Relaxed structures from a DFT study of an As vacancy near the interface of Al2O3 on As-terminated GaAs(001)

They can include metastable forms and reference structures, such as a clean host or a free molecule. Learned potentials proposed many of the starting structures, and made any amorphous part.

A periodic cell (Al112As111Ga96H8O156, charge -1), relaxed in HSE06:
483
Lattice="11.3358 11.3358 0 -11.3358 11.3358 0 -0.0883 -0.3394 31.3893" pbc="T T T"
As -1.705 3.452 0.024
As -1.703 14.786 0.059
As 1.113 6.493 0.258
As -3.807 7.299 0.315
As -7.706 14.855 0.263
As 3.625 14.857 0.257
As 1.139 17.854 0.269
As -3.799 18.638 0.314
As -10.473 11.722 0.382
As 0.872 11.727 0.387
H 0.043 5.438 0.498
H 0.064 16.797 0.486
As -1.01 10.01 0.552
As -1.014 21.34 0.551
As -6.481 10.132 0.737
As 4.864 10.133 0.731
As -4.777 11.905 0.919
As 6.565 11.907 0.913
Ga -2.766 5.258 1.392
Ga -2.758 16.605 1.409
Ga -0.178 2.511 1.627
Ga 2.705 5.259 1.7
Ga -0.169 13.845 1.651
Ga 5.373 13.999 1.745
Ga 2.708 16.598 1.704
Ga 0.039 8.04 1.806
Ga -5.962 13.998 1.757
Ga 0.043 19.378 1.815
Ga -5.448 8.151 1.885
Ga 5.891 8.154 1.881
Ga -8.585 10.998 1.884
Ga 2.761 10.995 1.883
Ga -2.764 10.919 2.081
Ga 8.573 10.919 2.078
As -4.267 15.288 3.01
As 7.071 15.28 3.005
As -1.492 6.642 3.118
As 4.233 6.718 3.061
As -1.494 17.995 3.129
As 4.234 18.053 3.066
As 1.319 3.832 3.158
As 1.447 9.455 3.25
As 1.329 15.17 3.168
As -7.219 12.483 3.284
As -1.403 12.471 3.309
As 4.13 12.478 3.283
As 9.933 12.477 3.298
As 1.438 20.801 3.255
As -4.196 9.513 3.457
As 7.144 9.513 3.454
Ga -5.69 16.638 4.521
Ga 5.651 16.632 4.514
Ga -0.067 5.26 4.588
Ga 2.869 8.045 4.645
Ga 0.004 10.937 4.642
Ga -2.936 13.883 4.598
Ga 8.402 13.876 4.596
Ga -0.066 16.606 4.583
Ga 2.86 19.384 4.639
Ga -0.007 22.28 4.647
Ga -2.786 8.004 4.716
Ga -5.743 11.013 4.671
Ga 5.608 11.011 4.676
Ga 2.716 13.846 4.699
Ga -8.637 13.851 4.701
Ga -2.788 19.355 4.734
As 1.395 6.651 6.03
As -4.298 12.425 6.045
As -1.487 15.235 6.05
As -7.12 15.256 6.013
As 4.232 15.251 6.013
As 1.391 17.993 6.023
As -1.484 3.88 6.059
As -4.304 6.65 6.057
As -7.131 9.536 6.057
As -1.394 9.496 6.057
As 4.226 9.528 6.064
As -9.973 12.359 6.1
As 1.376 12.356 6.091
As 7.058 12.414 6.058
As -4.305 17.99 6.065
As -1.399 20.852 6.079
Ga -2.862 10.936 7.419
Ga -0.087 2.418 7.502
Ga -2.882 5.271 7.504
Ga 2.811 5.282 7.5
Ga -5.699 8.119 7.464
Ga 0.014 8.089 7.481
Ga 5.656 8.12 7.493
Ga -8.549 10.94 7.513
Ga 2.81 10.943 7.502
Ga 8.482 10.946 7.479
Ga -5.732 13.83 7.462
Ga -0.068 13.784 7.467
Ga 5.627 13.825 7.461
Ga -2.883 16.614 7.516
Ga 2.812 16.619 7.479
Ga 0.007 19.424 7.483
As 1.361 3.844 8.887
As -1.45 6.703 8.893
As 4.231 6.714 8.919
As -4.275 9.538 8.866
As 1.397 9.513 8.911
As 7.091 9.515 8.921
As -1.467 12.333 8.858
As -7.115 12.382 8.887
As 4.243 12.382 8.883
As -4.312 15.199 8.909
As 1.381 15.19 8.875
As 7.046 15.196 8.916
As -1.442 18.04 8.897
As 4.216 18.057 8.892
As 1.382 20.839 8.922
As 9.885 12.312 8.963
Ga -0.058 5.258 10.315
Ga -2.869 8.126 10.318
Ga -0.048 10.93 10.304
Ga -5.675 10.971 10.304
Ga 5.672 10.971 10.307
Ga -2.888 13.739 10.272
Ga -8.567 13.759 10.321
Ga 2.812 13.789 10.306
Ga 8.453 13.765 10.337
Ga -0.038 16.599 10.316
Ga 5.647 16.656 10.309
Ga 2.811 8.119 10.35
Ga -5.671 16.651 10.359
Ga -2.824 19.434 10.391
Ga 2.79 19.437 10.353
Ga -0.067 22.15 10.42
As -1.528 15.182 11.645
As 1.357 6.68 11.728
As -7.091 9.55 11.701
As 4.246 9.571 11.729
As -9.947 12.282 11.736
As 1.381 12.354 11.688
As -7.151 15.235 11.699
As 4.242 15.239 11.701
As 1.368 18.015 11.744
As -1.493 3.87 11.756
As -4.268 6.709 11.763
As -1.491 9.552 11.751
As 7.086 12.34 11.786
As -4.276 12.369 11.755
As -4.189 17.977 11.828
As -1.39 20.676 11.943
Ga -0.057 13.821 13.029
Ga -0.083 2.361 13.076
Ga -0.102 8.069 13.122
Ga 5.683 8.132 13.098
Ga -5.681 8.177 13.146
Ga 2.812 10.99 13.145
Ga -5.719 13.846 13.098
Ga 5.677 13.861 13.116
Ga 2.795 16.604 13.145
Ga -2.889 5.291 13.25
Ga 2.763 5.269 13.162
Ga -8.477 10.914 13.191
Ga 8.527 10.901 13.21
Ga -2.855 10.988 13.246
Ga -2.786 16.522 13.354
Ga -0.048 19.048 13.54
As 1.34 3.733 14.468
As 4.223 6.796 14.505
As 1.333 9.506 14.469
As -7.102 12.477 14.518
As 4.112 12.618 14.488
As 1.18 15.343 14.464
As 1.459 20.734 14.514
As -4.311 9.543 14.645
As 6.921 9.634 14.633
As 9.923 12.338 14.622
As -1.408 12.475 14.554
As 4.25 18.093 14.552
As -1.452 6.71 14.679
As -4.42 15.169 14.661
As 7.041 15.186 14.688
Ga -0.876 16.948 14.894
Ga -0.13 5.024 15.915
Ga 2.776 8.184 15.916
Ga 0.055 10.998 15.908
Ga 5.51 11.241 15.907
Ga 0.126 22.227 15.896
Ga -5.654 11.151 15.962
Ga -8.563 13.791 16.021
Ga 2.622 13.978 16.002
Ga -5.937 16.599 15.987
Ga 5.494 16.607 16.03
Ga -2.816 8.218 16.138
Ga 8.539 13.765 16.1
Ga -2.81 13.898 16.075
Ga 2.803 19.375 16.093
Ga 8.139 8.609 16.468
H 1.074 16.803 16.815
As 1.899 6.059 17.019
As -1.214 15.506 16.995
As -0.972 20.411 17.085
As -7.623 10.181 17.191
As -1.811 10.166 17.153
As 3.614 10.238 17.162
As -9.476 11.884 17.427
As 1.797 11.971 17.401
As -1.219 3.585 17.532
As 3.643 4.345 17.46
As -4.284 6.678 17.516
As 7.036 12.33 17.533
As 3.821 15.576 17.504
As -4.434 18.082 17.53
As -4.238 12.409 17.579
As 2.155 17.399 17.692
H -5.344 13.479 17.788
H 6.057 13.463 17.828
H 1.412 6.314 18.429
Al -2.635 16.671 18.512
Al -2.633 5.225 18.6
Al -1.204 21.138 19.346
Al -1.304 9.849 19.412
Al -7.055 10.294 19.522
Al 4.224 10.287 19.496
O -1.588 6.124 19.701
Al -4.92 7.409 19.731
O -1.652 17.536 19.685
Al 6.365 7.448 19.757
O 8.534 10.22 19.927
O -0.436 8.344 19.96
O 5.032 8.757 20.028
O -3.076 15.641 20.028
O -6.21 8.769 20.053
O -2.927 10.14 20.129
O 5.313 11.635 20.063
O -5.994 11.667 20.102
O -0.372 19.672 20.089
O -3.143 4.355 20.164
O 2.562 10.322 20.177
O -8.699 10.385 20.228
Al 7.34 11.452 20.21
O 2.723 13.332 20.248
O 2.225 7.504 20.251
Al -4.048 11.489 20.267
O -8.585 13.373 20.258
O 2.314 18.966 20.264
O 0.117 22.012 20.336
Al 1.183 9.092 20.399
O 0.054 10.664 20.418
Al -9.822 11.942 20.37
Al 1.472 11.927 20.38
O -5.835 14.627 20.422
O 5.491 14.586 20.417
Al 1.568 17.29 20.443
Al 1.255 20.472 20.432
O -6.2 6.28 20.457
O 5.128 6.293 20.496
O 8.268 12.954 20.542
Al 4.443 13.14 20.543
O 0.34 15.984 20.54
O 0.276 1.986 20.587
O 0.367 4.647 20.629
O -3.055 12.953 20.569
Al -6.87 13.167 20.569
O 0.25 13.317 20.566
Al -7.343 7.603 20.746
Al 3.924 7.575 20.727
O 2.852 4.711 20.836
Al 1.551 5.924 20.806
O -3.575 7.754 20.807
O 7.721 7.836 20.807
Al -4.052 14.435 20.773
Al 7.252 14.411 20.801
O 2.84 16.023 20.75
Al 1.545 3.284 20.947
Al -1.441 4.771 20.925
Al -1.737 7.434 20.927
Al 1.529 14.641 20.895
Al -1.443 16.14 20.865
Al -1.735 18.807 20.935
Al 4.578 16.04 21.089
Al 4.602 4.722 21.151
Al -1.333 1.671 21.258
Al -1.34 13.028 21.283
Al -3.454 9.262 21.853
Al 7.85 9.201 21.979
O -1.641 14.646 22.041
O -1.629 3.274 22.055
O -4.114 10.943 22.113
O 7.257 10.894 22.052
O -1.64 17.411 22.145
O -1.586 6.065 22.18
O -1.722 8.923 22.153
O 1.062 9.069 22.173
O -1.75 20.265 22.177
O 1.094 20.463 22.203
O -9.553 12.003 22.264
O 1.77 11.965 22.258
O 4.402 13.035 22.318
O -6.923 13.069 22.34
O 1.344 17.717 22.337
Al -0.397 10.149 22.371
Al -0.402 21.467 22.378
O 1.32 6.381 22.524
O -7.53 7.743 22.475
O 3.754 7.732 22.462
O -1.173 11.77 22.495
O 10.169 11.75 22.469
O 7.019 14.247 22.576
O -4.312 14.289 22.562
O 1.472 14.786 22.824
O 4.835 15.848 22.815
O 1.475 3.462 22.895
O -6.473 15.886 22.866
Al 2.059 7.926 23.023
O -7.171 10.285 22.986
O 4.144 10.256 22.961
Al 3.4 11.738 22.992
Al -7.929 11.758 22.997
Al 2.075 19.224 22.957
O 6.656 8.534 23.222
O -4.641 8.556 23.18
Al -6.38 8.849 23.29
Al 4.911 8.817 23.306
Al -2.76 3.073 23.396
Al -5.866 13.974 23.431
Al 5.439 13.977 23.396
Al -2.758 14.426 23.392
Al 1.348 13.154 23.528
Al 1.313 16.437 23.544
Al 1.344 1.813 23.562
Al 1.308 5.069 23.71
Al -3.807 11.584 23.737
Al 7.522 11.579 23.694
Al -1.797 5.943 23.902
Al -1.809 17.289 23.863
O -0.123 10.352 24.179
O -2.685 12.913 24.208
O 8.649 12.888 24.197
O -0.158 21.666 24.189
O 6.027 12.27 24.323
O -2.848 4.517 24.353
O -5.299 12.302 24.358
O -2.835 15.863 24.365
O -2.573 7.402 24.462
O 8.637 10.421 24.53
Al -1.276 11.769 24.507
Al 10.048 11.752 24.523
O -8.592 12.487 24.483
O 2.74 12.486 24.468
Al 4.583 16.395 24.544
O 2.735 16.959 24.507
O -2.584 18.738 24.454
O -0.029 1.799 24.61
Al 4.606 5.062 24.598
O 2.762 5.604 24.593
O -2.666 10.444 24.559
O -0.018 13.153 24.585
O -0.223 16.724 24.557
O 2.051 19.78 24.64
O -0.238 5.371 24.658
O 2.05 8.486 24.677
Al -4.595 7.684 24.819
Al 6.717 7.677 24.863
O -6.357 14.669 24.947
O 4.978 14.669 24.919
O -5.06 5.949 24.998
O 4.909 8.242 24.97
O -6.392 8.273 24.956
O -5.041 17.281 25.045
Al -2.214 8.91 25.326
Al -2.217 20.24 25.323
Al 0.777 9.538 25.389
Al 0.782 20.829 25.357
Al -3.851 4.904 25.813
Al -7.865 9.021 25.784
Al 3.461 9.028 25.823
Al -3.814 16.24 25.84
O -7.084 10.613 25.95
O 4.258 10.612 25.927
Al -5.72 11.717 25.982
Al 5.622 11.717 25.961
Al -8.475 11.879 26.157
Al 2.87 11.894 26.151
O -3.747 8.531 26.262
O 7.584 8.527 26.27
O -0.601 8.772 26.284
O -9.411 10.326 26.338
Al 2.694 17.392 26.295
O -0.608 20.09 26.274
Al -0.013 1.979 26.389
Al 2.736 6.037 26.378
O 1.938 10.344 26.376
Al 0.003 13.334 26.358
Al -0.494 16.436 26.364
O 4.096 16.373 26.416
O 4.152 5.04 26.483
Al -0.514 5.118 26.491
O -1.009 11.872 26.49
O 10.295 11.857 26.495
O -2.353 5.607 26.596
O -2.298 16.954 26.606
Al -6.587 14.727 26.72
Al 4.723 14.74 26.693
O 1.712 1.852 26.813
O -6.868 12.864 26.826
O 4.465 12.865 26.803
O 1.718 13.196 26.807
O -4.353 11.401 26.921
O 6.984 11.41 26.911
O -0.683 14.817 26.915
O 6.537 15.197 26.947
O 1.105 16.979 26.923
O 3.153 19.019 26.933
O -0.709 3.462 26.965
O 1.141 5.615 26.959
O 3.161 7.688 26.968
O -4.763 15.181 26.958
Al -3.603 8.407 27.986
Al 7.734 8.388 27.994
Al -0.207 8.699 28.1
Al -0.213 20.026 28.087
Al -0.99 11.675 28.259
Al 10.333 11.65 28.262
Al -2.508 5.643 28.373
O -7.569 14.488 28.414
O 3.785 14.498 28.392
Al -2.466 16.968 28.387
O -3.901 6.746 28.491
Al 1.723 13.689 28.548
O -3.883 18.056 28.487
Al 1.739 2.356 28.553
O -0.786 5.505 28.637
O -1.911 8.611 28.613
Al -4.389 11.465 28.633
Al 6.943 11.475 28.623
O -1.916 19.945 28.613
O 0.204 21.681 28.644
O -0.12 1.765 28.713
O 1.043 7.624 28.682
O 0.21 10.357 28.652
Al -6.882 12.73 28.728
Al 4.456 12.739 28.712
O -0.123 13.13 28.726
Al -4.511 14.904 28.727
Al 6.796 14.917 28.716
O 1.039 18.956 28.662
Al 2.96 19.041 28.727
Al 2.966 7.708 28.759
O -0.778 16.826 28.77
O -2.872 4.023 28.873
Al 1.052 5.739 28.89
O -2.842 15.341 28.873
Al 1.047 17.077 28.866
Al -0.774 3.53 29.05
O -6.189 11.094 28.995
O 5.148 11.099 28.982
O -5.095 13.264 28.978
O 6.24 13.268 28.968
O 1.075 3.892 29.127
O 2.916 5.9 29.068
O 8.805 11.349 29.096
O -2.516 11.363 29.093
O -8.665 12.225 29.062
O 2.674 12.235 29.057
Al -0.761 14.895 29.117
O 1.1 15.235 29.125
O 2.908 17.24 29.052
O -4.201 9.547 29.211
O 7.117 9.53 29.209
O -6.493 7.799 29.269
O 4.854 7.788 29.278
O -8.4 9.427 29.356
O 2.953 9.431 29.369
O -5.665 16.192 29.388
O 5.654 16.208 29.382
Al 3.912 4.488 29.624
Al -9.584 10.749 29.55
Al 1.766 10.754 29.553
Al 3.896 15.829 29.61
Al -5.231 6.579 29.73
Al 6.12 6.565 29.73
Al -6.597 9.547 29.731
Al 4.772 9.545 29.725
Al -2.515 9.749 29.939
Al 8.803 9.735 29.948
H 6.858 11.735 30.847
H -4.485 11.741 30.854

A periodic cell (Al112As111Ga96H8O156, charge -2, net moment 1 μB), relaxed in HSE06:
483
Lattice="11.3358 11.3358 0 -11.3358 11.3358 0 -0.0883 -0.3394 31.3893" pbc="T T T"
As -1.703 3.486 0.042
As -1.698 14.821 0.045
As 1.12 6.531 0.256
As -3.805 7.335 0.311
As -7.711 14.881 0.267
As 3.623 14.883 0.264
As 1.13 17.875 0.26
As -3.8 18.672 0.309
As -10.473 11.75 0.382
As 0.867 11.755 0.379
H 0.048 5.478 0.502
H 0.058 16.819 0.492
As -1.012 10.04 0.552
As -1.016 21.37 0.555
As -6.48 10.162 0.742
As 4.858 10.164 0.736
As -4.775 11.936 0.914
As 6.561 11.937 0.913
Ga -2.762 5.302 1.401
Ga -2.755 16.639 1.404
Ga -0.174 2.549 1.642
Ga -0.17 13.887 1.646
Ga 2.709 5.296 1.699
Ga 5.374 14.032 1.75
Ga 2.71 16.633 1.702
Ga 0.043 8.082 1.802
Ga -5.958 14.033 1.752
Ga 0.042 19.415 1.809
Ga -5.442 8.189 1.889
Ga 5.894 8.19 1.885
Ga -8.585 11.035 1.888
Ga 2.753 11.035 1.883
Ga -2.762 10.958 2.079
Ga 8.572 10.956 2.08
As -4.266 15.328 3.005
As 7.066 15.326 3.004
As -1.495 6.701 3.117
As 4.234 6.758 3.06
As -1.494 18.034 3.126
As 4.234 18.094 3.065
As 1.324 3.877 3.164
As 1.326 15.213 3.167
As 1.44 9.501 3.25
As -7.213 12.522 3.283
As -1.403 12.515 3.303
As 4.12 12.521 3.282
As 9.931 12.514 3.303
As 1.438 20.836 3.255
As -4.191 9.556 3.457
As 7.141 9.554 3.457
Ga -5.686 16.682 4.521
Ga 5.647 16.678 4.522
Ga -0.069 5.32 4.576
Ga 2.867 8.094 4.639
Ga 0.002 10.988 4.649
Ga -2.931 13.93 4.597
Ga 8.4 13.926 4.594
Ga -0.067 16.651 4.586
Ga 2.865 19.429 4.643
Ga -2.779 8.064 4.731
Ga -5.732 11.06 4.674
Ga 5.599 11.057 4.672
Ga -8.622 13.897 4.703
Ga 2.711 13.893 4.704
Ga -2.785 19.398 4.736
Ga -0.002 22.323 4.651
As -1.489 3.951 6.04
As 1.388 6.707 6.017
As -4.291 12.477 6.048
As 7.041 12.472 6.046
As -7.111 15.305 6.018
As 4.219 15.304 6.02
As 1.388 18.043 6.024
As -4.301 6.703 6.058
As -7.122 9.585 6.054
As -1.396 9.565 6.078
As 4.211 9.583 6.056
As -9.964 12.41 6.095
As 1.365 12.412 6.101
As -1.489 15.284 6.052
As -4.308 18.039 6.065
As -1.403 20.902 6.078
Ga -0.074 2.508 7.468
Ga -2.886 5.324 7.511
Ga 2.804 5.342 7.484
Ga 0.018 8.144 7.485
Ga -5.689 8.176 7.468
Ga 5.641 8.178 7.481
Ga -8.532 10.996 7.511
Ga -2.854 11.018 7.456
Ga 2.8 10.996 7.51
Ga 8.467 11.007 7.461
Ga -0.075 13.844 7.487
Ga -5.711 13.887 7.475
Ga 5.613 13.875 7.468
Ga -2.885 16.665 7.522
Ga 2.799 16.673 7.494
Ga 0.007 19.479 7.486
As 1.378 3.904 8.882
As -1.435 6.745 8.892
As 4.206 6.775 8.895
As -4.265 9.594 8.876
As 1.393 9.565 8.922
As 7.061 9.589 8.894
As -7.103 12.443 8.889
As -1.474 12.43 8.915
As 4.223 12.44 8.891
As 9.868 12.43 8.889
As -4.303 15.262 8.931
As 1.358 15.257 8.901
As 7.029 15.253 8.917
As -1.448 18.098 8.897
As 4.22 18.113 8.889
As 1.392 20.901 8.909
Ga -0.038 5.308 10.329
Ga -2.854 8.165 10.312
Ga -5.657 11.042 10.311
Ga -0.049 10.986 10.32
Ga 5.651 11.029 10.323
Ga -8.533 13.843 10.334
Ga 2.787 13.841 10.323
Ga 8.445 13.827 10.334
Ga -5.701 16.726 10.338
Ga 5.622 16.697 10.324
Ga -0.06 22.315 10.305
Ga 2.814 8.173 10.366
Ga -2.868 13.866 10.369
Ga -0.063 16.673 10.354
Ga -2.864 19.498 10.352
Ga 2.805 19.499 10.35
As -4.254 6.74 11.744
As 1.389 6.709 11.747
As -7.087 9.627 11.698
As 4.243 9.614 11.742
As -9.946 12.375 11.699
As 1.361 12.411 11.717
As -7.107 15.289 11.732
As 4.193 15.3 11.732
As -1.483 20.953 11.743
As -1.49 3.919 11.752
As -1.48 9.579 11.755
As -4.259 12.429 11.785
As 7.074 12.415 11.772
As -1.547 15.351 11.796
As -4.289 18.096 11.778
As 1.365 18.098 11.751
Ga -0.09 2.408 13.087
Ga -0.08 8.099 13.129
Ga -5.659 8.224 13.095
Ga -0.107 13.851 13.066
Ga 5.661 13.906 13.113
Ga 2.824 5.33 13.215
Ga 5.74 8.295 13.195
Ga -8.463 11.043 13.165
Ga -2.852 11.005 13.248
Ga 2.821 11.03 13.151
Ga -5.648 13.927 13.17
Ga 2.743 16.661 13.205
Ga -0.105 19.507 13.173
Ga -2.89 5.322 13.257
Ga 8.397 10.929 13.273
Ga -2.944 16.777 13.423
As 1.428 20.899 14.443
As 1.358 3.769 14.462
As 1.373 9.511 14.473
As 4.246 12.53 14.507
As -7.089 12.553 14.534
As 1.303 15.157 14.545
As 4.286 18.14 14.507
As 4.327 6.797 14.555
As -4.313 9.554 14.638
As 9.915 12.362 14.601
As -1.4 12.454 14.584
As -1.441 6.732 14.675
As 7.039 15.212 14.693
Ga -1.247 18.014 14.693
As 7.189 9.443 14.792
As -4.355 15.228 14.77
Ga 5.684 11.064 15.83
Ga -0.114 5.045 15.918
Ga 2.835 8.176 15.909
Ga 0.104 10.989 15.923
Ga -5.709 11.124 15.942
Ga 2.786 19.481 15.905
Ga 2.801 13.842 16.011
Ga 5.501 16.644 16.022
Ga 0.077 22.249 15.971
Ga -2.802 8.235 16.132
Ga -8.566 13.842 16.053
Ga 8.541 13.759 16.104
Ga -0.185 16.382 16.143
Ga -2.823 13.784 16.151
Ga -5.825 16.683 16.2
As -1.363 20.564 16.938
As 1.891 6.084 17.027
As 3.692 10.207 17.134
As 1.975 17.329 17.064
As -7.681 10.178 17.166
As -1.789 10.177 17.153
As -9.49 11.914 17.44
As 1.871 11.93 17.415
As -1.214 3.595 17.521
As 3.614 4.37 17.494
As -4.277 6.687 17.511
As 7.043 12.301 17.528
As 3.765 15.656 17.462
As -4.228 18.074 17.482
As -4.314 12.317 17.595
As -1.254 14.826 17.68
H -5.415 13.384 17.819
H 6.024 13.408 17.793
H 1.364 6.343 18.424
H 1.634 17.659 18.503
Al -2.636 5.213 18.587
Al -2.719 16.55 18.603
Al -1.263 21.119 19.286
Al -1.292 9.834 19.407
Al -7.095 10.246 19.494
Al 4.245 10.23 19.474
O -1.598 6.112 19.696
Al 6.401 7.306 19.677
Al -4.933 7.383 19.726
O -1.617 17.437 19.681
O -0.432 8.326 19.959
O -6.262 8.716 20.017
O 5.056 8.704 20.001
O 8.484 10.157 20.001
O -0.412 19.639 19.979
O -2.913 10.127 20.133
O -6.041 11.603 20.105
O 5.308 11.604 20.06
O -3.154 4.341 20.154
O -8.746 10.294 20.197
O 2.58 10.291 20.175
Al 7.311 11.448 20.172
Al -4.059 11.463 20.234
O -3.186 15.7 20.226
O 2.236 7.476 20.253
O -8.608 13.318 20.27
O 2.735 13.32 20.265
O 2.249 18.833 20.264
Al 1.199 9.063 20.395
O 0.068 10.642 20.419
Al -9.855 11.894 20.354
Al 1.491 11.896 20.384
O -5.867 14.558 20.438
O 5.482 14.562 20.413
Al 1.197 20.408 20.393
O 0.069 21.97 20.356
O -6.2 6.244 20.462
O 5.113 6.234 20.497
O 8.265 12.934 20.532
O 0.259 1.952 20.584
O 0.357 4.623 20.624
O -3.079 12.935 20.567
Al -6.898 13.107 20.578
Al 4.45 13.102 20.555
O 0.275 13.284 20.615
O 0.359 15.962 20.626
Al -7.381 7.542 20.712
Al 3.95 7.54 20.708
O 2.834 4.66 20.838
Al 1.554 5.895 20.791
O -3.587 7.744 20.798
O 7.733 7.757 20.77
Al -4.099 14.394 20.824
Al 7.251 14.39 20.791
O 2.842 16.014 20.805
Al 1.546 17.244 20.77
Al 1.531 3.252 20.933
Al -1.448 4.752 20.912
Al -1.741 7.418 20.919
Al 1.535 14.597 20.93
Al -1.46 16.087 20.895
Al -1.753 18.748 20.891
Al 4.586 4.673 21.14
Al 4.591 16.012 21.113
Al -1.349 1.648 21.253
Al -1.347 12.998 21.27
Al -3.452 9.25 21.842
Al 7.865 9.213 21.831
O -1.639 3.255 22.046
O 7.232 10.895 22.042
O -4.13 10.918 22.106
O -1.629 14.596 22.067
O -1.746 20.232 22.132
O -1.594 6.045 22.171
O -1.724 8.897 22.151
O 1.065 9.045 22.169
O -1.59 17.388 22.158
O 1.062 20.396 22.169
O -9.575 11.946 22.262
O 1.784 11.939 22.272
O 4.41 13.012 22.329
Al -0.418 21.446 22.341
O -7.551 7.711 22.447
O 3.768 7.714 22.445
Al -0.395 10.123 22.361
O -6.942 13.009 22.352
O 1.327 6.358 22.513
O -1.185 11.739 22.49
O 10.151 11.732 22.472
O 1.339 17.702 22.499
O -4.329 14.219 22.602
O 7.014 14.232 22.569
O 4.846 15.832 22.837
O 1.464 3.428 22.888
O 1.488 14.768 22.88
O -6.491 15.825 22.86
Al 2.077 7.903 23.006
O -7.224 10.223 23.012
O 4.139 10.23 22.993
Al -7.954 11.71 23.005
Al 3.41 11.715 23.008
Al 2.081 19.251 22.992
O -4.645 8.527 23.17
O 6.686 8.523 23.169
Al -6.385 8.805 23.272
Al 4.945 8.796 23.266
Al -2.764 3.05 23.389
Al -5.895 13.931 23.438
Al 5.451 13.943 23.412
Al -2.763 14.389 23.402
Al 1.329 1.779 23.546
Al 1.35 13.121 23.544
Al 1.312 5.042 23.693
Al 7.517 11.544 23.68
Al -3.817 11.561 23.73
Al 1.316 16.386 23.675
Al -1.795 5.92 23.891
Al -1.795 17.259 23.872
O -0.128 10.323 24.175
O -2.69 12.879 24.226
O 8.636 12.867 24.192
O -0.153 21.644 24.166
O 6.027 12.248 24.331
O -2.841 4.492 24.352
O -5.314 12.257 24.365
O -2.837 15.836 24.358
O -2.574 7.377 24.457
O 8.647 10.41 24.532
Al -1.282 11.739 24.501
Al 10.04 11.73 24.498
O -8.614 12.454 24.484
O 2.747 12.466 24.482
O -2.578 18.71 24.452
O -0.042 1.779 24.597
Al 4.606 5.033 24.584
O -0.234 5.351 24.646
O 2.763 5.578 24.583
O -2.673 10.415 24.551
O -0.02 13.121 24.596
Al 4.606 16.373 24.569
O -0.231 16.688 24.628
O 2.765 16.915 24.573
O 2.062 8.464 24.666
O 2.059 19.798 24.658
Al -4.585 7.66 24.81
Al 6.748 7.657 24.809
O -6.394 8.235 24.942
O 4.938 8.228 24.938
O 4.991 14.645 24.934
O -5.045 5.925 25.003
O -6.37 14.639 24.953
O -5.044 17.259 25.013
Al -2.209 8.887 25.316
Al -2.212 20.222 25.305
Al 0.786 9.512 25.378
Al 0.777 20.842 25.366
Al -3.835 4.88 25.814
Al -7.851 8.995 25.784
Al 3.491 8.997 25.788
Al -3.827 16.22 25.822
O 4.258 10.589 25.948
O -7.092 10.587 25.963
Al -5.727 11.689 25.99
Al 5.624 11.692 25.967
Al -8.486 11.866 26.166
Al 2.866 11.87 26.163
O -3.745 8.512 26.255
O 7.59 8.511 26.251
O -0.599 8.749 26.277
O -0.606 20.081 26.272
Al -0.02 1.967 26.369
Al 2.739 6.023 26.363
O -9.431 10.332 26.366
O 1.923 10.336 26.37
Al -0.005 13.308 26.368
Al -0.504 16.433 26.449
Al 2.736 17.356 26.355
O 4.155 5.028 26.474
Al -0.507 5.102 26.476
O -1.019 11.85 26.502
O 10.3 11.845 26.501
O 4.151 16.357 26.46
O -2.343 5.595 26.593
O -2.329 16.932 26.601
Al -6.594 14.713 26.721
Al 4.748 14.712 26.708
O 1.701 1.847 26.817
O -6.879 12.843 26.828
O 4.47 12.844 26.814
O 1.714 13.185 26.816
O 1.144 5.604 26.949
O -4.359 11.38 26.929
O 6.986 11.391 26.919
O 1.137 16.943 26.942
O 3.171 19.007 26.946
O -0.704 3.449 26.96
O 3.173 7.674 26.952
O -0.693 14.788 26.957
O -4.771 15.169 26.954
O 6.564 15.17 26.953
Al -3.604 8.402 27.98
Al 7.734 8.393 27.975
Al -0.208 8.689 28.091
Al -0.21 20.023 28.085
Al 10.332 11.647 28.268
Al -0.995 11.653 28.268
Al -2.5 5.639 28.367
O -7.552 14.485 28.412
O 3.795 14.484 28.405
Al -2.49 16.97 28.376
O -3.896 6.738 28.488
O -3.892 18.066 28.486
Al 1.711 2.341 28.558
O -0.781 5.502 28.64
O -1.913 8.606 28.61
Al -4.393 11.459 28.64
Al 6.946 11.459 28.629
Al 1.719 13.676 28.557
O -1.914 19.937 28.61
O -0.131 1.763 28.738
O 1.046 7.616 28.663
Al 2.966 7.705 28.743
O 0.207 10.341 28.657
Al -6.885 12.727 28.728
Al 4.459 12.727 28.719
O -0.12 13.103 28.739
Al -4.52 14.903 28.724
Al 6.813 14.905 28.723
O -0.777 16.829 28.676
O 1.044 18.95 28.658
Al 2.962 19.041 28.738
O 0.2 21.674 28.657
O -2.855 4.016 28.875
Al 1.055 5.733 28.877
O -2.852 15.346 28.876
Al 1.055 17.068 28.871
O -6.193 11.092 29.002
O 5.149 11.091 28.991
O -5.095 13.259 28.977
O 6.246 13.259 28.974
O 2.917 17.231 29.048
Al -0.78 3.532 29.061
O 1.074 3.889 29.128
O 2.916 5.896 29.058
O 8.806 11.342 29.104
O -2.524 11.35 29.102
O -8.67 12.225 29.067
O 2.676 12.225 29.063
Al -0.767 14.873 29.071
O 1.089 15.225 29.127
O -4.209 9.534 29.209
O 7.121 9.526 29.201
O -6.494 7.794 29.282
O 4.846 7.79 29.282
O -8.4 9.424 29.368
O 2.944 9.424 29.369
O -5.663 16.198 29.39
O 5.672 16.202 29.388
Al 3.914 4.489 29.617
Al -9.586 10.747 29.558
Al 1.759 10.748 29.556
Al 3.912 15.824 29.61
Al -5.223 6.578 29.732
Al 6.118 6.574 29.73
Al -6.594 9.545 29.74
Al 4.756 9.543 29.734
Al -2.525 9.731 29.946
Al 8.804 9.721 29.947
H -4.483 11.763 30.847
H 6.853 11.765 30.847
